Simulation summary

When a defect pair of Fe on the Ga site and F in an interstitial position in wurtzite gallium mononitride (charge -1, spin 5/2, about Cs symmetry, nucleus: F with 1 Fe at 1.95 Å and 2 Ga at 1.99 Å, part of the defect, 1.95 Å from the atom with the most spin) is calculated with r²SCAN on HSE06 geometries, the ∫(ρ↑ − ρ↓) dV over the atom's Voronoi cell is 0.073 electrons.
When the reaction Al(CH3)2Cl* + ZrI4* → Al(CH3)2ClI* + ZrI3* on Al-terminated D023-ZrAl3(110) is calculated with RPBE//rev-vdW-DF2 (remark: only an estimate, as no saddle converged), the activation energy relative to the separately adsorbed reactants is 0.97 eV.
When Gd on the In site in IGZO (space group No. 160) (ordered model, neutral) is calculated with PBEsol (remark: its small supercell probably lowers the symmetry), the Gd–O distance to the 3 nearest O neighbors is 2.26 Å, the Gd–O bond-stretching force constant (3 nearest O neighbours) is 5.0 eV/Å², the distance from Gd to each of its 4th through 6th closest O neighbors is 2.31 Å and the Gd–O stretching force constant for the 4th to 6th nearest O atoms is 3.2 eV/Å².
We ran r2SCAN on an O atom (bonded to 3 Ga; 2.71 Å from the defect) (the lower in shift of 2 such) at interstitial H (charge -1; as H on metal; nearest metals Ga at 1.6 Å, Ga at 2.3 Å, Ga at 3.0 Å, Ga at 3.1 Å and Ga at 3.2 Å) in amorphous form of Ga2O3 (remark: not checked against measurements; a learned potential made the glass; usually not the lowest form at this charge; without the cell's charged background, about 0.2 eV higher per unit of positive charge; with the core hole its sign may differ) and found that its initial-state chemical shift of the O 1s binding energy from its mean in the defect-free film is -0.09 eV and its initial-state ΔBE(O 1s) vs. the same atom without the defect is 0.08 eV.
We ran r2SCAN on B substituting for Si at the (211) twin boundary in C11b MoSi2 (substituting for Si 2.5 Å from the boundary plane, one solute atom per 0.85 nm²) (remark: not checked against measurements) and found that its segregation energy relative to a substitutional site in bulk MoSi2 (negative = favorable segregation) is 0.01 eV.
We ran rev-vdW-DF2 on a parallel GaS bilayer along the AbbA BccB → AbbA CaaC sliding path (under a vertical pressure of 2 GPa, sites lettered from the bottom, anions in capitals) (remark: not checked against measurements) and found that its lattice parameter fixed to that of the isolated monolayer is 3.600 Å, its change in the electrostatic potential offset (upper vacuum plateau minus lower) is 57.6 mV, its half the magnitude of the change in 2D out-of-plane polarization on switching is 0.255 pC/m, its theoretical shear strength for interlayer slip is 617 MPa, its C11 component of the monolayer's 2D stiffness tensor is 85.2 N/m and its C12 component of the monolayer's 2D stiffness tensor is 19.5 N/m.
When a defect pair of N on the O site and an O vacancy in m-hafnium(IV) oxide (on the O site with 3 Hf neighbours at a mean 2.08 Å and the O site with 3 Hf neighbours at a mean 2.08 Å, net spin 1 μB at charge +2 and 0 μB at charge +1, in a metastable form at charge +1) is calculated with DD-r²SCAN (remark: one charge is never the lowest (negative U); the host also self-traps holes; such values missed their lab check), the photoluminescence linewidth at 0 K for recombination of a valence-band hole with the defect in charge state +1 is 0.53 eV.
When a defect pair of a substitutional B impurity and a substitutional Sn impurity in cubic diamond (carbon) (charge 0, spin 1/2, about C3v symmetry, nucleus: C with 1 B at 1.54 Å, 3 C at 1.54 to 1.55 Å and 1 Sn at 2.56 Å, 1.54 Å from the atom with the most spin, mean of 3 alike) is calculated with DD-PBE0 on HSE06 geometries, the A_iso(¹³C) is -6.42 MHz, the b(¹³C) (where A∥ = a + 2b) is 4.16 MHz and the ∫(ρ↑ − ρ↓) dV over the atom's Voronoi cell is 0.030 electrons.
We ran LAK on r²SCAN geometries on a Zn atom (bonded to 4 O at 1.90 to 2.05 Å) in a-In-Zn-O (cation ratio In:Zn = 1:2) (defect-free, quenched sample 3) (remark: such values missed their lab check; a learned potential made the glass) and found that its ⁶⁷Zn quadrupolar coupling constant C_Q is 21.5 MHz.
We ran PBEsol on the band of the bend of OH bonded to Hf and Si (one mode per cell) at the reacting site after the step B-O-H* + HfCl4 → B-O-HfCl3* + HCl (earlier: BCl3 binds at O-H and loses Cl as HCl, then H2O replaces the grafted group's Cl with OH, releasing HCl (twice)) on α-cristobalite SiO2(101) with 4.9 single silanols per nm² (1.6 nm² cell) (remark: not checked against measurements; the product may have lower forms) and found that its IIR per cell (E ⊥ surface) is 300 km/mol.
When the reaction C=C + HBr → C(Br)-CH of one molecule with one C=C bond in a-C:H with 36 at.% H (modeled as C96H54) (at one 1.37 Å bond picked for a low product, with the attacked C bonded to 1 H and 2 C, and the double bond's other C to 3 C at angles of 108° and 127° to the bond) is calculated with r²SCAN+rVV10 (remark: this method missed its lab check on reaction energies; the glass is a bond-switching model), the ΔG_rxn (25 °C, each gas at 1 bar) is -1.15 eV, the ΔG_rxn (400 °C, each gas at 1 bar) is -0.53 eV and the ΔG_rxn (900 °C, each gas at 1 bar) is 0.27 eV.
When an isolated B atom on free-standing pristine single-layer 1H-MoS2 (at the transition state for passing through) is calculated with r²SCAN+rVV10 (remark: the top may be in a higher spin state; the top is a crossing of two spin states, not a saddle), the absolute height relative to the sheet midplane is 1.07 Å, the QTAIM charge of B is 0.80 e, the local magnetic moment of B (PAW sphere) is 0.01 μ_B, the distance d(B–S) from the guest B to the sheet's closest S is 1.88 Å, the distance d(B–Mo) from the guest B to the sheet's closest Mo is 2.29 Å and the maximum atomic displacement in the sheet is 0.23 Å.
When a C atom (in C4CrO4; bonded to O and Cr) of reacted Cr(CO)6 (split into C4CrO4 (on Rh) and 2 × CO (on Rh)) on bare Rh(111) (coverage 1.01 per nm²) is calculated with RPBE ΔSCF on r²SCAN+rVV10 geometries (remark: not checked against measurements; other products may be lower), the C 1s BE shift (adsorbate-free surface WF added, ref. C bound to O and Cr in Cr(CO)6 gas) is -3.09 eV.
We ran r2SCAN on Ag on Zn's site next to a vacancy of Zn in wurtzite ZnO (space group P63mc) (net spin 1 μB at charge 0 and 0 μB at charge -1) (remark: depends on the cell's size; such values missed their lab check) and found that its relaxation energy in charge state 0, from the equilibrium geometry of charge state -1 is 0.23 eV, its Huang–Rhys factor in charge state 0, starting from the geometry of charge state -1 is 4.2, its effective phonon energy ħΩ in charge state 0, along the 0/-1 configuration coordinate is 14 meV, its relaxation energy in charge state -1, from the equilibrium geometry of charge state 0 is 0.24 eV, its Huang–Rhys factor in charge state -1, starting from the geometry of charge state 0 is 4.7 and its effective phonon energy ħΩ in charge state -1, along the 0/-1 configuration coordinate is 19 meV.
When the reaction Mo(C6H6)2(g) + 12 HCOOH(g) → Mo(s) + 24 CO(g) + 18 H2(g) is calculated with rev-vdW-DF2 (remark: this method missed its lab check, putting depositions too far uphill), the electronic reaction energy ΔEr is 28.23 eV, the Gibbs free energy change at 200 °C for gaseous reactants and products each at 1 bar is 3.97 eV, the Gibbs free energy change at 300 °C for gaseous reactants and products each at 1 bar is -0.10 eV and the Gibbs free energy change at 400 °C for gaseous reactants and products each at 1 bar is -4.19 eV.
When I migration by the interstitial mechanism in TaC (space group Fm-3m) (at rest I takes a site of C and pushes that atom out, under 1 bar of I2, as if the solution stayed dilute and no compound formed) is calculated with RPBE + harmonic transition-state theory on rescaled r²SCAN geometries and vibrations (remark: not checked against measurements; the small cell strains the interstitial, raising its energy; the small cell strains the saddle, raising its energy; a lower path may have been missed), the common logarithm of the permeability coefficient in atoms per metre per second at 100 °C is -240.6, the common logarithm of the permeability coefficient in atoms per metre per second at 400 °C is -125.7 and the common logarithm of the permeability coefficient in atoms per metre per second at 800 °C is -72.3.
We ran HISS on S on Si's site with added H near the interface of SiO2 on Si0.75Ge0.25(001) strained to Si (3.9 Å into the Si0.75Ge0.25 from interface 1) (remark: one site in one model; one charge is only metastable; the same calculation in HSE06 missed its lab check) and found that its E(0/-1) − EV, with EV of Si0.75Ge0.25 is 1.29 eV.
We ran r²SCAN+rVV10 on an AbC AcB-stacked antiparallel heterobilayer of CdCl2 on ZrSe2 (sites lettered from the bottom, anions in capitals, strained to a common lattice) (remark: not checked against measurements) and found that its Γ-point valence band edge referenced to the upper vacuum level is -5.964 eV, its fraction of the VBM state localized on layer 1 from the bottom is 100 %, its fraction of the VBM state localized on layer 2 from the bottom is 0.00 %, its conduction band minimum at M relative to the top vacuum level is -5.104 eV, its CBM weight on layer 1 from the bottom is 100 % and its CBM weight on layer 2 from the bottom is 0.00 %.
We ran DD-PBE0 on HSE06 geometries on Zr on the Ga site in 3C-gallium monophosphide (charge -1, spin 1, about Td symmetry, nucleus: Ga with 4 P at 2.35 to 2.36 Å, 7.72 Å from the atom with the most spin, mean of 12 alike) (remark: a mean over unlike nuclei or directions) and found that its ∫(ρ↑ − ρ↓) dV over the atom's Voronoi cell is 0.003 electrons.
When a Zn atom (bonded to 4 O at 1.89 to 2.02 Å) in amorphous Ga-Zn oxide (Ga:Zn = 2:1) (defect-free, quenched sample 3) is calculated with r²SCAN with semicore states (remark: such values missed their lab check; a learned potential made the glass), the ⁶⁷Zn quadrupolar coupling constant C_Q is 18.7 MHz.
We ran r2SCAN on diffusion of interstitial S in rhodium monosilicide (space group No. 62) (on the way S takes a site of Si and pushes that atom out, at the highest saddle for diffusion along [010], S next to 3 Si and 4 Rh, host Si displaced off the lattice sites) (remark: rough, from a coarse k-mesh) and found that its V_rel is 20.7 Å³.
When an O atom (bonded to 4 Zn; 2.76 Å from the defect) at an O vacancy with one H 3.5 Å away (charge -1; as H on metal; the missing O was bonded to 1 In and 3 Zn; the metals nearest to the vacant site are In at 1.6 Å, Zn at 1.9 Å, Zn at 2.6 Å, Zn at 2.6 Å and Zn at 3.0 Å) in a-In-Zn-O (cation ratio In:Zn = 1:5) is calculated with r2SCAN (remark: such values missed their lab check; a learned potential made the glass; metals trap two of the electrons, and in HSE06 such forms are almost never as stable as charge +1; includes a lasting rearrangement of the glass), the ¹⁷O quadrupolar coupling constant C_Q is 1.87 MHz and the electric field gradient asymmetry parameter is 0.15.
When gaseous Ni(OH)(iPr-amd)⁻ (doublet, anion of: (N,N'-diisopropylacetamidinato)(hydroxo)nickel) is calculated with ωB97X-D3(BJ), the Ni–O interatomic distance is 1.867 Å, the shortest distance from the central nickel atom to a ligand nitrogen atom is 2.095 Å, the longest Ni–N distance from the central atom to a ligand is 2.111 Å, the θ_N-Ni-N is 63 deg, the N-Ni-O bond angle (min.) is 147 deg and the widest angle at nickel between Ni–N and Ni–O bonds is 150 deg.
We ran rev-vdW-DF2 on an ordered monolayer of the carboxylic acid C7HF5O2 (R-COOH → RCOO* + ½ H2, R = pentafluorophenyl) on bare NiAl(110) (remark: not checked against measurements; a small difference, which magnifies errors) and found that its ΔE per added molecule (2.89 → 3.46 molecules/nm², ΔE < 0 favorable) is -2.3 eV and its ΔE per added molecule (3.46 → 4.33 molecules/nm², ΔE < 0 favorable) is -1.9 eV.